DFT results

RPBE run on C diffusion along the (11-24)[1-100] symmetric tilt grain boundary in hcp Ru (remark: the same calculation in r2SCAN missed its lab check) finished: energy barrier for interstitial carbon migration parallel to [1-100] = 1.55 eV, energy barrier for interstitial carbon migration parallel to [22-4-3] = 1.25 eV
PBEsol run on diffusion of C along the fcc Ir Σ5 (210)[001] symmetric tilt GB (remark: the same calculation in r2SCAN missed its lab check) finished: energy barrier for interstitial carbon migration parallel to [001] = 1.04 eV, energy barrier for interstitial carbon migration parallel to [1-20] = 1.46 eV